Calculated properties

DFT (PBE) predicts that GeHf2O6 (C222) (remark: doubtful) has a hole mass (harmonic mean over directions) of 2.824 m_e. PW91 gives rock-salt CaS (under 0.5 GPa pressure) a hole mass (harmonic mean over directions) of 0.507 m_e. DFT (PBE) predicts that MoTiLi2O6 (Pmm2) (remark: doubtful) has a hole mass (harmonic mean over directions) of 1.863 m_e. AM05 predicts that cubic perovskite MnRbF3 (remark: doubtful) has a hole mass (harmonic mean over directions) of 2.969 m_e. rev-vdW-DF2 predicts that InB5N6 (P-62m) (remark: doubtful) has a hole mass (harmonic mean over directions) of 0.756 m_e. r2SCAN meta-GGA gives Ti2SnBaO6 (Pmm2) (remark: doubtful) a hole mass (harmonic mean over directions) of 0.999 m_e. r2SCAN meta-GGA predicts that TiSrN2 (P4/nmm) (under 5 GPa pressure) (remark: doubtful) has a hole mass (harmonic mean over directions) of 0.415 m_e. SCAN predicts that H2HgSnO4 (Pmc21) has a hole mass (harmonic mean over directions) of 2.337 m_e. DFT (PBE) predicts that ordered Hf0.5Zr0.5O2 (Pmmn) (remark: doubtful) has a hole mass (harmonic mean over directions) of 1.183 m_e. TPSS gives an atomically thin sheet of InBiSnTe4 a hole mass (harmonic mean over directions) of 0.251 m_e. PBE+D3(BJ) predicts that ordered SnSe0.75S1.25 (Cm) (+2.25% biaxial (001) strain at constant perpendicular cell length) has a hole mass (harmonic mean over directions) of 0.598 m_e, an energy relative to the unstrained cell of 10.23 meV/atom and a mean in-plane stress, positive in tension of 2.977 GPa. DFT (PBEsol) gives Mg2SnGeO6 (R3) a hole mass (harmonic mean over directions) of 2.045 m_e. PBE+D3(BJ) predicts that Sr2OSe (R-3m) (in the Sr2OTe lattice) has a hole mass (harmonic mean over directions) of 0.527 m_e. SCAN gives CsGeI2Br (P4/mmm) a hole mass (harmonic mean over directions) of 0.052 m_e. DFT (PBE) gives SrCaTi2O6 (Imm2) a hole mass (harmonic mean over directions) of 1.790 m_e. optB86b-vdW gives ZnCd2Cl6 (C2/m) (remark: doubtful) a hole mass (harmonic mean over directions) of 1.957 m_e. PBE+D3 gives Al2B3N4P (Imm2) (+1.12% shear strain between [001] and [100]) a hole mass (harmonic mean over directions) of 0.425 m_e. DFT (PBEsol) gives WTiO5 (Pm) (under 7.5 GPa pressure) a hole mass (harmonic mean over directions) of 1.847 m_e. DFT-LDA gives TiMg2GeO6 (R3) a hole mass (harmonic mean over directions) of 1.532 m_e. DFT (PBE) predicts that TiSnPb2O6 (P4mm) has a hole mass (harmonic mean over directions) of 0.640 m_e. PBE+D3(BJ) gives ordered Ge2.5Si0.5N4 (R-3m) a hole mass (harmonic mean over directions) of 0.778 m_e. DFT (PBE) gives Cd2HgS3 (P3m1) a hole mass (harmonic mean over directions) of 0.141 m_e. r2SCAN meta-GGA predicts that Ti2LaLiO6 (I-42m) (remark: doubtful) has a hole mass (harmonic mean over directions) of 2.199 m_e. rev-vdW-DF2 predicts that GaBS2 (P-6m2) has a hole mass (harmonic mean over directions) of 0.790 m_e.